- reaction AlH2(Cp)* → AlH(Cp)* + H* on Al-terminated Ni2Al3(10-11): rev-vdW-DF2 (remark: this method missed its lab check) E_TS relative to the gas-phase reactant -1.81 eV
- reaction MoCp2Cl2* → MoCpCl2* + (Cp)* on Mo(110) precovered with 9.1 NH per nm², periodic surface cell of 1.75 square nanometres: RPBE//rev-vdW-DF2 (remark: the layer has a lower arrangement that the search missed; the layer rearranges into a higher form than its reference, and a lower one may exist; any barrier to entering the layer is left out; only an estimate, as no saddle converged) E_TS relative to the gas-phase reactant 1.55 eV
- elementary step Zn(C2H5)2* → Zn(C2H5)* + C2H5* on Ru(0001) at an F precoverage of 11.8 nm⁻², periodic surface cell of 1.02 square nanometres: r2SCAN+rVV10//rev-vdW-DF2 (remark: the same calculation in rev-vdW-DF2 missed its lab check on clean surfaces' barriers; only an estimate, as no saddle converged; a reactant or product has no intact minimum) E_TS relative to the gas-phase reactant -2.30 eV
- SiCl4* → SiCl3* + Cl* step on a CoSi(100) slab with Co/Si termination and 2.6 acac per nm² already adsorbed, 1.56 nm² cell, acac: acetylacetonate: RPBE//rev-vdW-DF2 E_TS relative to the gas-phase reactant 2.26 eV
- reaction SiH3Cl* → SiH2Cl* + H* on Si-terminated PtSi(011) (axes b < a < c) precovered with 4.4 PF3 per nm², periodic surface cell of 1.58 square nanometres: RPBE//rev-vdW-DF2 (remark: the layer has a lower arrangement that the search missed; counts from the reactant's rearranged layer; the search may have missed a lower arrangement of the layer; any barrier to entering the layer is left out) E_TS relative to the gas-phase reactant 0.55 eV
- RhF6(ads) → RhF5(ads) + F(ads) on Rh(111) at an Al precoverage of 11.9 nm⁻², periodic surface cell of 1.01 square nanometres: RPBE//rev-vdW-DF2 (remark: the search may have missed a lower arrangement of the layer; further bonds break past the saddle) E_TS relative to the gas-phase reactant -7.51 eV, transition-state destabilisation relative to the clean surface, both energies referenced to the gas (positive = less stable) -5.22 eV
- fluorine transfer to the surface (WOF4* → WOF3* + F*) on tetragonal WSi2(112) with Si termination and an initial F adatom density of 14.5 nm⁻², periodic surface cell of 1.24 square nanometres: optB88-vdW//rev-vdW-DF2 (remark: the same calculation in rev-vdW-DF2 missed its lab check on clean surfaces' barriers; the layer has a lower arrangement that the search missed; the surface itself rearranges; the layer rearranges into a higher form than its reference, and a lower one may exist; may include a further rebuilding of the surface) E_TS relative to the gas-phase reactant 1.32 eV
- reaction CO* → C* + O* on Al/Co-terminated CoAl(110) precovered with 6.6 AlCl per nm², periodic surface cell of 0.91 square nanometres: r2SCAN+rVV10//rev-vdW-DF2 (remark: the same calculation in rev-vdW-DF2 missed its lab check on clean surfaces' barriers; any barrier to entering the layer is left out; the slab's lower magnetic state isn't used) E_TS relative to the gas-phase reactant -0.32 eV
- the reaction SiH3N(CH3)2* → SiH2N(CH3)2* + H* on Si-terminated tetragonal MoSi2(112) precovered with 1.8 C6H6 per nm², 1.65 nm² cell: optB88-vdW//rev-vdW-DF2 (remark: the same calculation in rev-vdW-DF2 missed its lab check on clean surfaces' barriers; the barrier may be too high, as the path starts above the reactants' lowest state; any barrier to entering the layer is left out) E_TS relative to the gas-phase reactant -0.16 eV
- the reaction MoO2Br2* → MoO2Br* + Br* on Si-terminated Mo3Si(110) precovered with 11.8 O per nm², 1.35 nm² cell: RPBE//rev-vdW-DF2 (remark: the layer has a lower arrangement that the search missed; the saddle has no imaginary mode on a rigid slab; the surface itself rearranges; the layer rearranges into a higher form than its reference, and a lower one may exist; any barrier to entering the layer is left out) E_TS relative to the gas-phase reactant 0.49 eV
- dissociation of adsorbed Al(CH3)2Cl into adsorbed Al(CH3)2 and Cl on the Br-covered, Al-terminated Al3Ta(110) surface (7.2 Br nm⁻²), periodic surface cell of 1.4 square nanometres: optB88-vdW//rev-vdW-DF2 (remark: the same calculation in rev-vdW-DF2 missed its lab check on clean surfaces' barriers; the layer has a lower arrangement that the search missed; the surface itself rearranges; counts from the reactant's rearranged layer; may include a further rebuilding of the surface; any barrier to entering the layer is left out) E_TS relative to the gas-phase reactant -0.08 eV
- cyclo[CH(CH2CH3)CH2CH2CH2CH2]* + * → cyclo[C(CH2CH3)CH2CH2CH2CH2]* + H* over Ir(100): RPBE//rev-vdW-DF2 E_TS relative to the gas-phase reactant 1.40 eV
- the reaction Ni(CH2CHCH2)(Cp)* → Ni(cyclo[CCHCHCHCH])(CH2CHCH2)* + H* on Ni/Si-terminated NiSi(111) precovered with 3.5 CH3 per nm², 1.16 nm² cell: rev-vdW-DF2 (remark: this method missed its lab check on clean surfaces' barriers; the barrier may be far too high, as the path may not begin at the reactant's lowest pose; the layer rearranges into a higher form than its reference, and a lower one may exist) E_TS relative to the gas-phase reactant 0.02 eV
- surface reaction SiH2Cl2* → SiHCl2* + H* on the silicon-terminated (111) face of C54-phase TiSi2 at an initial N(CH3)2 coverage of 3.7 per nm², periodic surface cell of 1.36 square nanometres: RPBE//rev-vdW-DF2 (remark: the layer rearranges into a higher form than its reference, and a lower one may exist; any barrier to entering the layer is left out) E_TS relative to the gas-phase reactant 1.62 eV
- reaction Co(Me-amd)2* → Co(Me-amd)* + Me-amd* on Si-terminated CoSi2(111) precovered with 6.1 Co per nm², 1.49 nm² cell, Me-amd: N,N'-dimethylacetamidinate: r2SCAN+rVV10//rev-vdW-DF2 (remark: the same calculation in rev-vdW-DF2 missed its lab check on clean surfaces' barriers; the barrier may be too high, as the path starts above the reactants' lowest state; DFT didn't follow the whole path; may be bound too weakly, as this method favours another spin) E_TS relative to the gas-phase reactant -3.67 eV
- reaction HBr* → Br* + H* on Al-terminated Al3Ti(110) precovered with 8.6 Br per nm², periodic surface cell of 1.4 square nanometres: optB88-vdW//rev-vdW-DF2 (remark: the same calculation in rev-vdW-DF2 missed its lab check on clean surfaces' barriers; the layer has a lower arrangement that the search missed; the surface itself rearranges; counts from the reactant's rearranged layer; may include a further rebuilding of the surface) E_TS relative to the gas-phase reactant 0.71 eV, transition-state destabilisation relative to the clean surface, both energies referenced to the gas (positive = less stable) 0.95 eV
- Al(CH3CH(CH2)CH3)2(Cp)(a) → Al(CH3CH(CH2)CH3)2(a) + Cp(a) on aluminum-terminated NiAl(100): RPBE//rev-vdW-DF2 (remark: the barrier may be far too high, as the path may not begin at the reactant's lowest pose; the path may not begin at the reactant's pose) E_TS relative to the gas-phase reactant 0.23 eV
- reaction Al(CH3)3* → Al(CH3)2* + CH3* on Al/Sc-terminated Al3Sc(111) precovered with 2.5 (MeCp) per nm², periodic surface cell of 2.03 square nanometres: rev-vdW-DF2 (remark: this method missed its lab check on clean surfaces' barriers; the surface itself rearranges; the layer rearranges into a higher form than its reference, and a lower one may exist; may include a further rebuilding of the surface; any barrier to entering the layer is left out) E_TS relative to the gas-phase reactant -0.17 eV
- RuCl2(CO)3* → RuCl2(CO)2* + CO* on Al-terminated RuAl(100) with 5.6 CH3 nm⁻² preadsorbed, periodic surface cell of 1.07 square nanometres: r2SCAN+rVV10//rev-vdW-DF2 (remark: the same calculation in rev-vdW-DF2 missed its lab check on clean surfaces' barriers; the layer rearranges into a higher form than its reference, and a lower one may exist; any barrier to entering the layer is left out) E_TS relative to the gas-phase reactant -1.89 eV
- the reaction Si2H6* → SiH3SiH2* + H* on Ru/Si-terminated CsCl-type RuSi(110) precovered with 13.4 O per nm², 0.97 nm² cell: r2SCAN+rVV10//rev-vdW-DF2 (remark: the same calculation in rev-vdW-DF2 missed its lab check on clean surfaces' barriers; the layer has a lower arrangement that the search missed; the saddle has no imaginary mode on a rigid slab; the surface itself rearranges; may include a further rebuilding of the surface; any barrier to entering the layer is left out; DFT didn't follow the whole path) E_TS relative to the gas-phase reactant -0.32 eV
- reaction RhCl(CO)2* → RhCl(CO)* + CO* on Si-terminated MnP-type RhSi(011) (axes b < a < c) precovered with 20.2 Rh per nm², periodic surface cell of 1.58 square nanometres: r2SCAN+rVV10//rev-vdW-DF2 (remark: the same calculation in rev-vdW-DF2 missed its lab check on clean surfaces' barriers; the surface itself rearranges) E_TS relative to the gas-phase reactant -5.19 eV
- surface step Al(C2H5)3(ads) → Al(C2H5)2(ads) + C2H5(ads) on Al/Ir-terminated IrAl(110) with a preadsorbed F coverage of 9.8 nm⁻², periodic surface cell of 1.02 square nanometres: RPBE//rev-vdW-DF2 (remark: the layer has a lower arrangement that the search missed; the saddle has no imaginary mode on a rigid slab; the surface itself rearranges; the search may have missed a lower arrangement of the layer; may include a further rebuilding of the surface; any barrier to entering the layer is left out) E_TS relative to the gas-phase reactant -0.13 eV
- reaction C6H6* → cyclo[CCHCHCHCHCH]* + H* on Si-terminated Mo5Si3(110): RPBE//rev-vdW-DF2 E_TS relative to the gas-phase reactant 1.34 eV
- H-transfer step from adsorbed CH3C(CH2)CH3 to the Ni(111) surface, CH3C(CH2)CH3* → CH3C(CH)CH3* + H*: RPBE//rev-vdW-DF2 E_TS relative to the gas-phase reactant 0.83 eV